r2SCAN run on Sc3Pt4In in Pmma, #51 finished: magnetization M = 0.00 Bohr magnetons per atom
r2SCAN run on TlHoTe2 in R-3m (remark: 4f moments left out) finished: magnetization M = 0.00 Bohr magnetons per atom